{"compound": "In2Al5As5Sb2", "space_group": "Cm", "system": "on the lattice of Ga2Al5As5Sb2", "method": "DFT-LDA", "density of states within about 0.4 eV of the Fermi level [states/eV per atom]": 0.069}
{"compound": "Mn3Co6Ga2Si", "space_group": "I4/mmm", "system": "(001) plane strained biaxially by +1%", "method": "PW91", "density of states within about 0.4 eV of the Fermi level [states/eV per atom]": 0.466, "spin polarisation near the Fermi level [%]": 72.87, "largest spin moment on one atom [μB]": 2.728}